DFT results

[mBEEF] trigonal CSe2 [P-3m1] (remark: doubtful: it includes the strain energy of another functional's geometry): ΔH_f = 1.6 eV per atom
[optB88-vdW] CoIrSi [P63/mmc], on the lattice of CoNiSi: magnetic moment per atom = 0.0 μB per atom
[DFT-r2SCAN] trigonal ordered Hg0.25Cd0.75Se0.5Te0.5 [P3m1]: ρ = 6.149 g cm⁻³, mean nearest-neighbour distance = 2.723 Å, unit-cell parameter a = 4.498 Å, c = 14.66 Å, average of the 4 shortest interatomic distances from the Hg site = 2.813 Å
[EAM (force field)] orthorhombic Fe4Ag3Pt2 [Imm2]: atomic volume = 14 Å³ per atom
[DFT-PBEsol] orthorhombic ordered ScSbSe1.5Te1.5 [Imm2] (remark: doubtful): density of states N(E) averaged over approximately E_F ± 0.2 eV = 0.477 states/eV per atom
[DFT-PBEsol] orthorhombic Sr3Al2Ge2 [Immm]: atomic volume = 28 Å³ per atom
[rev-vdW-DF2] monoclinic ordered MoReS0.5Se3.5 [Cm]: atomic volume = 20 Å³ per atom
[HSE06+D3] triclinic C4Br4S3 [P-1]: atomic volume = 25 Å³ per atom